{"formula": "amorphous InGaZnO4 of low density (5.24 g/cm³)", "case": "H atom (neighbours Ga at 1.57 Å (which has 3 O); nearest O at 2.75 and 2.81 Å) at an O vacancy holding one H (charge 0; as H on metal; the missing O was bonded to 2 Ga and 2 Zn; nearest metals Ga at 1.7 Å, Zn at 2.5 Å, Ga at 2.9 Å, In at 3.3 Å and Zn at 3.5 Å)", "xc": "r2SCAN", "remark": "a learned potential made the glass; this form is never the stable one in HSE06", "s-orbital spin population in the atom's PAW sphere [electrons]": 0.004}